DFT results

formula & case & method & remark & result \\
\hline
bare Ru(0001) & band of the C-H stretch of CH3 bonded to N (the 2nd highest in wavenumber of 5 such; 4 modes per cell) at the reacting site after the step Hf(NMe2)4 → Hf(NMe2)3* + NMe2*, 1.0 nm² cell & r²SCAN+rVV10 & the product may have lower forms & mean length of the stretching bonds 1.101 Å; Cartesian force constant between the bond's two atoms (along the bond) 27.4 eV/Å² \\
W(110) (clean surface) & C atom (in C2H4O; bonded to 3 H and C, and to W of the surface) of reacted acetic acid (split into C2H4O (on W) and O (on W)), 0.88 nm⁻² coverage & PBEsol ΔSCF on r²SCAN+rVV10 geometries & its lab check passed, but had no case like this; other products may be lower & core-level C 1s binding energy (from the Fermi level, calibrated to one measured line) 284.87 eV \\
monolayer MoS$_{2}$ with 0.7 O per nm² adsorbed & reaction O(g) → O(surface), lateral cell area of 1.40 nm² & rev-vdW-DF2//r²SCAN+rVV10 & not checked against measurements & mean reaction energy (from zero up to this coverage) -3.63 eV \\
SiH$_{2}$CH$_{3}$(ads) → SiHCH$_{3}$(ads) + H(ads) on NiSi(111) with mixed Ni/Si termination & - & RPBE//rev-vdW-DF2 & not checked against measurements & reaction energy (each species adsorbed separately) -0.43 eV \\
transition state in the aqueous cleavage of the Zn-O bond of Zn(OH)(H2O)2-OIn(OH)2(H2O) (a cluster model of an oxide of In, Ga, Zn or Sn, such as IGZO or ITO) by water & 3 further explicit waters, in pure water, hydrolysis; at this point: Zn-O breaks & ωB97M-V/SMD//B3LYP-D4 & - & intrinsic atomic orbital charge on the central Zn 1.55 e; intrinsic atomic orbital charge on the leaving O -1.00 e \\
clean Si(100)-p(2×2) surface with asymmetric dimers & N atom (bonded to 2 C and Al) of intact adsorbed Al(NMe2)3, 0.85 nm⁻² coverage & PBEsol ΔSCF on r²SCAN+rVV10 geometries & its lab check passed, but had no case like this & core-level N 1s binding energy (from the vacuum level of the adsorbate-free surface, calibrated to one measured line) 403.43 eV \\
clean amorphous HfO$_{2}$ surface & ligand transfer O* + Hacac → O-H* + acac*, which hands acac to a top Hf atom (originally bonded to 5 O), lateral cell area of 1.19 nm² & r²SCAN+rVV10 & one patch of a glass that a learned potential made & zero-point correction to the adsorption energy before reaction 0.02 eV; zero-point correction to the reaction energy (from the separated reactants to the product) 0.00 eV \\
surface of dried amorphous SiO$_{2}$, with exposed Si atoms under strain and 1.4 free OH per square nanometre & surface O atom (bonded to Si, and to C of the adsorbate; 0.1 Å above the adsorbate-free surface's top heavy atom) beside reacted CO2 (inserted into a surface Si-O bond), 0.69 nm⁻² coverage & HSE06 ΔSCF on r²SCAN+rVV10 geometries & its lab check passed, but had no case like this; one small patch, and a learned potential made the glass; the surface is metastable, as it has a lower form; other products may be lower & core-level O 1s binding energy (from the vacuum level of the adsorbate-free surface, calibrated to one measured line) 539.00 eV; core-level O 1s binding-energy shift (relative to the substrate's own line) 0.84 eV \\